Simulation summary

Compound, Case, Method, Remark, Initial-state ΔBE(Zn 1s) vs. the Zn mean in the defect-free film [eV], "Initial-state contribution to the Zn 1s binding energy shift, referenced to the same atom with no defect present [eV]"
amorphous In-Ga-Zn oxide (In:Ga:Zn = 2:1:2), "Zn atom (bonded to 5 O; to 4 O without the defect; 3.09 Å from the defect) at an O vacancy (charge 0; the missing O was bonded to 2 In, 1 Ga and 1 Zn; nearest metals Zn at 1.5 Å, In at 1.9 Å, Ga at 2.5 Å, In at 2.6 Å and Zn at 3.1 Å)", r2SCAN, not checked against measurements; a learned potential made the glass; with the core hole its sign may differ, 0.02, 0.12